Simulation summary

## trigonal Co1 Ir2 Sc3 (No. 164), substitutional zirconium on the scandium site (next to 1 Co and 7 Ir), 5.56% Zr substitution
HSEsol results
remark: doubtful
net spin moment of the cell: 3.58 μB